- K$_3$Ta$_2$NbO$_9$ (P4/mmm): GGA-PBEsol (remark: doubtful) hole mass (harmonic mean over directions) 1.434 m_e